{"compound": "Li2CdTiO4", "space_group": "I-4, no. 82", "method": "MS-PBEl", "mean electron effective mass [m_e]": 0.65}
{"compound": "K6AgAuO2", "space_group": "P-6m2, no. 187", "method": "DFT (r2SCAN)", "mean electron effective mass [m_e]": 0.73}
{"compound": "Rb2AuCl", "space_group": "R-3m, no. 166", "method": "BLYP", "mean electron effective mass [m_e]": 0.46}
{"compound": "Ba2YAsO6", "space_group": "Fm-3m, no. 225", "method": "DFT (r2SCAN)", "mean electron effective mass [m_e]": 0.52}